Computed values

Q: What does hybrid DFT (HSE06) give for Ag5PdF8 in I-4?
A: The maximum magnitude of the atomic-sphere moment μ(Ag) is 0.57 Bohr magnetons.

Task: estimate the hybrid DFT (HSE06) result for Tl2Ra2Ca2Cu3O10 in Imm2.
Answer: maximum magnitude of the atomic-sphere moment μ(Cu) 0.64 Bohr magnetons

Task: estimate the hybrid DFT (HSE06) result for LiNbO3-type MnSnO3.
Answer: maximum magnitude of the atomic-sphere moment μ(Mn) 4.19 Bohr magnetons

Q: What does hybrid DFT (HSE06) give for Ca3Mn2Si4O14 in C2/c?
A: The maximum magnitude of the atomic-sphere moment μ(Mn) is 3.32 Bohr magnetons.

Task: estimate the hybrid DFT (HSE06) result for LaZn3Ti4O12 in Im-3.
Answer: maximum magnitude of the atomic-sphere moment μ(Ti) 0.19 Bohr magnetons

Task: estimate the hybrid DFT (HSE06) result for TlCuFeF6 in C2.
Answer: maximum magnitude of the atomic-sphere moment μ(Fe) 4.07 Bohr magnetons, maximum magnitude of the atomic-sphere moment μ(Cu) 0.82 Bohr magnetons and maximum magnitude of the atomic-sphere moment μ(F) 0.12 Bohr magnetons

Task: estimate the hybrid DFT (HSE06) result for Ac2CuNiO6 in Fm-3m.
Answer: maximum magnitude of the atomic-sphere moment μ(Cu) 0.91 Bohr magnetons, maximum magnitude of the atomic-sphere moment μ(Ni) 0.86 Bohr magnetons and maximum magnitude of the atomic-sphere moment μ(O) 0.16 Bohr magnetons

Q: What does hybrid DFT (HSE06) give for Na2MnI2Br2 in Cmmm?
A: The maximum magnitude of the atomic-sphere moment μ(Mn) is 4.59 Bohr magnetons.

Q: What does hybrid DFT (HSE06) give for Na3CeI4Br2 in C2?
A: The maximum magnitude of the atomic-sphere moment μ(Ce) is 1.00 Bohr magnetons.

Q: What does hybrid DFT (HSE06) give for CoRh2TiO6 in R3?
A: The maximum magnitude of the atomic-sphere moment μ(Co) is 2.56 Bohr magnetons.

Task: estimate the hybrid DFT (HSE06) result for K3Mn2GeCl9 in P-3m1.
Answer: maximum magnitude of the atomic-sphere moment μ(Mn) 4.44 Bohr magnetons

Task: estimate the hybrid DFT (HSE06) result for NaUBr5 in C2/c.
Answer: maximum magnitude of the atomic-sphere moment μ(U) 1.94 Bohr magnetons